At the r2SCAN level, CaNb2O4 (Cmcm) shows an E_form of -2.7 eV/atom.